{"formula": "amorphous In-Ga-Zn-O (In:Ga:Zn = 3:1:1)", "case": "O atom (of a hydroxyl; neighbours In at 2.12 Å (which has 7 O), In at 2.18 Å (6 O); H at 0.992 Å; 0.99 Å from the defect) at interstitial H (charge +1; as a hydroxyl; nearest metals In at 2.4 Å, In at 2.8 Å, Zn at 2.8 Å, In at 2.8 Å and In at 2.9 Å)", "xc": "LAK with a full core hole on r²SCAN geometries", "remark": "such values missed their lab check; a learned potential made the glass", "O K-edge XAS onset shift vs. the same atom in the defect-free structure [eV]": 1.96, "ΔE_centroid (O K-edge XAS, relative to the same atom without the defect) [eV]": 1.24}